Simulation summary

We ran HSE06 on r²SCAN geometries on an O atom (bonded to 2 In and 1 Zn; 3.59 Å from the defect) at an O vacancy (charge 0; the missing O was bonded to 2 In and 1 Zn; nearest metals In at 1.8 Å, In at 1.9 Å, Zn at 2.0 Å, Ga at 3.0 Å and Zn at 3.4 Å) in a-InGaZnO4 cooled at a rate of 3 × 10¹² K/s (remark: such values missed their lab check; a learned potential made the glass; the sign means little, as η is near 1) and found that its ¹⁷O C_Q is 5.00 MHz.